First-principles data

ScYSi (001) (space group I4/mmm), 7.6 Å film; HSE06; electron work function 2.57 eV
Ag4Cu3 (space group C2/m), (001) surface, 15.1 Å film; HSE06; electron work function 4.04 eV
GaNi$_2$Sc$_4$Ge$_4$ (110) (space group C2/m), 11.4 Å film; HSE06; electron work function 3.36 eV
ZnCo$_2$V$_2$ (100) (space group P4/mbm), 10.1 Å film; PBEsol; electron work function 4.21 eV
Bi$_2$CoHf$_4$ (100) (space group I4/mcm), 10.9 Å film; r2SCAN; electron work function 4.27 eV
Cu$_2$NiCo$_2$ (10-11) (space group R-3m), 6.4 Å film; vdW-DF2; electron work function 4.46 eV
Fe10Si, (100) film, about 10 Å thick, with Co for the outermost Fe; PBEsol; electron work function 4.37 eV
SnNb$_4$C$_2$S (11-20) (space group P-6m2), 8.1 Å film; r2SCAN+SOC; electron work function 3.91 eV
CuCo$_5$Ti$_4$ (101) (space group P4/mmm), 8.7 Å film; PBEsol; electron work function 3.85 eV
Sn$_3$Au$_2$ (10-11) (space group R-3c), 8.8 Å film; LDA; electron work function 4.48 eV
ordered AlP$_{0.4}$Sb$_{0.6}$ (100) (space group I-4m2), 6.2 Å film; r2SCAN (remark: doubtful); electron work function 4.98 eV
Sn$_3$Nb$_4$ (101) (space group I4/mmm), 10.6 Å film; HISS; electron work function 3.65 eV